We ran r2SCAN meta-GGA on Cd3 S1 Te2 (Cm) ((001)-plane biaxial strain: +2.4%) and found that its me* is 0.10 m₀.